Computed values

HSE06 gives Y$_{3}$Rh$_{2}$Ag (space group P4/mmm, #123) (-1.5% isotropic strain within the (001) plane) (remark: without LO-TO splitting) a top optical phonon of 204 cm⁻¹.
r2SCAN gives InGe2 (space group C2/m) a volume of 21.4 Å³ per atom.